(111)-oriented polar orthorhombic Hf0.5Zr0.5O2 (space group Pca2_1) between short-circuited (0001)-oriented ruthenium electrodes, 6 cation planes thick, ordered alloy, hcp Ru strained to fit the film, abrupt single-domain model, polarization counted from cubic fluorite, at the interface that the polarization points away from
functional: r2SCAN+rVV10
remark: not checked against measurements
areal density of contacts between hafnium in the film and ruthenium in the electrode: 15.5 per nm²
minimum distance between Hf in the film and Ru in the electrode: 3.00 Å
average length of interfacial contacts between Hf atoms of the film and Ru atoms of the electrode: 3.43 Å